Computed values

α-cristobalite SiO2(101) slab bearing 4.9 single silanols (≡Si-OH) per square nanometer of surface, band of the antisymmetric Hf-O stretch of O bonded to C and Hf (one mode per cell) at the reacting site after the step O-H* + Hf(OEt)4 → O-Hf(OEt)3* + EtOH, in-plane cell area of 1.6 nm² / rev-vdW-DF2 (remark: not checked against measurements; the product may have lower forms) / infrared intensity (per cell, field normal to the surface): 0.2 km/mol